Calculations on Mo3ReSe4Te4 [#6] with rev-vdW-DF2 yield a calculated band gap Eg of 0.00 eV.
Calculations on Cr4PdAlS8 [#216] (spins up-up-down-down) with MVS yield a net spin moment of 0.00 μ_B/atom.